DFT results

crystal & symmetry & theory & remark & result \\
\hline
orthorhombic ordered Ga$_{0.75}$Al$_{0.25}$P$_{0.5}$Sb$_{0.5}$ & Amm2 & PBEsol & - & heat of formation -0.21 eV per atom \\
monoclinic CdSbO$_{2}$F & P2$_{1}$/m & SevenNet-l3i5+D3(BJ) (machine-learned potential) & without LO-TO splitting & highest phonon wavenumber at q = 0 (without LO–TO splitting) 637 1/cm \\
TiSiO4 & Cmmm & PET-OMAD-S (machine-learned potential) & - & bulk modulus B 247 GPa \\
trigonal cadmium mercury sulfide Cd$_{5}$HgS$_{6}$ & P31m & HSE06 & - & calculated band gap 1.90 eV \\